Task: estimate the RPBE ΔSCF on r²SCAN+rVV10 geometries result for a surface Ru atom (bonded to 6 Al and 4 Ru, and to 2 C of the adsorbate; 0.2 Å above the adsorbate-free surface's top heavy atom) beside intact adsorbed tricarbonyl(1,3-cyclohexadiene)ruthenium on clean RuAl(110) (areal coverage of 1.00 per square nanometer) (remark: its lab check passed, but had no case like this).
Answer: Ru 3d5/2 core-level shift with respect to the substrate line 0.56 eV